DFT results

Zn at the coincidence-site interface formed by Mo(110) and 3C-SiC(111) with Si termination, A = 0.84 nm² per solute, coincidence lattice of 6:5 surface meshes, azimuthal rotation 19.5°, SiC strained by 2.3% and 0.2% | r2SCAN meta-GGA (remark: not checked against measurements; an idealized interface, with no sites tried inside the SiC) | fracture-surface segregation energy of a solute in Mo, from a bulk substitutional site to the Mo fracture surface, negative if bound: -1.33 eV
Br at the Σ3 (111)[1-10] symmetric tilt grain boundary in bcc Mo, one solute atom per 0.69 nm² | r2SCAN meta-GGA (remark: not checked against measurements) | segregation energy to the free surface, referenced to a substitutional solute in bulk Mo, without solute migration to another surface site after cleavage (negative favours segregation): -6.09 eV
solute Pd at the Mo(110)/bcc-Ta(110) CSL heterointerface, interfacial solute density of one atom per 0.63 nm², 9:8 surface cells in coincidence at 19.5°, tantalum layer strained by 1.1% and 1.1% | r2SCAN meta-GGA (remark: not checked against measurements; an idealized interface, with no sites tried inside the Ta; an atom of the conductor has entered the other material) | surface segregation energy of the solute at the Ta fracture surface relative to a substitutional site in bulk Mo (negative = favorable): -3.11 eV
Re-doped Mo(110)/bilayer graphene coincidence interface, one solute atom per 1.12 nm², matched at 16:22 surface cells, rotated by 6.2°, graphene strained by -0.1% and -2.6% | r2SCAN+rVV10 (remark: not checked against measurements; an idealized interface, with no sites tried inside the graphene) | free-surface segregation energy from a substitutional site in bulk Mo (negative if bound) (solute on the graphene fracture surface): 7.62 eV
Fe at the Mo(110)/TiN(111) coincidence interface with Ti-terminated TiN, A = 0.98 nm² per solute, coincidence lattice of 14:13 surface meshes, azimuthal rotation 0.8°, TiN strained by 0.2% and -2.7% | r2SCAN meta-GGA (remark: not checked against measurements; an idealized interface, with no sites tried inside the TiN) | solute segregation energy to the free TiN fracture surface relative to a substitutional site in bulk Mo (negative if bound): 0.32 eV
silicon at the coincidence-lattice interface of molybdenum (110) with the nitrogen-terminated (0001) face of WC-type TaN, A = 1.05 nm² per solute, coincidence lattice of 15:14 surface meshes, azimuthal rotation 0.4°, TaN strained by 1.4% and -0.7% | r2SCAN meta-GGA (remark: not checked against measurements; an idealized interface, with no sites tried inside the TaN; the fracture surfaces are metastable) | solute segregation energy to the free TaN fracture surface relative to a substitutional site in bulk Mo (negative if bound): -1.24 eV
Co at the Mo/β-Si3N4 coincidence phase boundary, (110) plane of Mo against (0001) plane of β-Si3N4, A = 1.05 nm² per solute, coincidence lattice of 15:2 surface meshes, azimuthal rotation 19.5°, Si3N4 strained by 3.6% and 1.5% | r2SCAN meta-GGA (remark: not checked against measurements; an idealized interface, with no sites tried inside the Si3N4; the fracture surfaces are metastable; the parted face has a broken bond, near which the guest sits; includes a transfer of charge that parted faces wouldn't have) | solute segregation energy to the free Si3N4 fracture surface relative to a substitutional site in bulk Mo (negative if bound): -1.75 eV